Calculated properties

Formula	Symmetry	Case	Theory	Remark	Result
ordered NaIn₀.₅Ga₀.₅S₂	I4̄	-	WC	-	volume 24.6 Å³ per atom
Ti₃Co₂Cu	P4/mmm	-	GGA-PBEsol	-	density of states within about 0.2 eV of the Fermi level 1.198 states/eV per atom; spin polarisation near the Fermi level 2.81 %; largest spin moment on one atom 0.402 μB
TeCl₃	Cm	-	LDA	-	volume 27.0 Å³ per atom
RbLiZnS₂	C2/c	-	PBEsol+D3(BJ)	doubtful: it includes the strain energy of another functional's geometry	energy of formation -1.22 eV per atom
LaBiO2Te	I4mm	-	r²SCAN	-	energy of formation -2.11 eV per atom
SrSiF6	Fm-3m	-	DD-PBE0	-	theoretical band gap 13.81 eV
ordered CdSe₀.₅Te₀.₅	I4̄2d	at a pressure of 0.5 GPa	GGA-PBEsol	without LO-TO splitting	top optical phonon 185 cm⁻¹
TeAsI	P6₃mc	-	MACE-MPA-0+D3(BJ) (machine-learned potential)	-	shear modulus (Hill average) 12.93 GPa; Young's modulus (Hill average) 33.68 GPa; elastic constant C11 60.93 GPa; elastic constant C12 25.15 GPa; elastic constant C13 13.37 GPa; elastic constant C33 39.86 GPa